{"compound": "monoclinic ZrO2", "space_group": "P21/c", "system": "N on O's site next to Y on Zr's site, charge +3, spin 1/2, on the O site with 3 Zr at a mean 2.09 Å, about C1 symmetry, nucleus: Zr with 7 O at 2.02 to 2.35 Å, 3.15 Å from the atom with the most spin", "method": "HSE06", "remark": "the isotropic part is numerically unsure by about 3 MHz; the isotropic part lacks core polarization", "⁹¹Zr isotropic hyperfine coupling constant [MHz]": -14.2}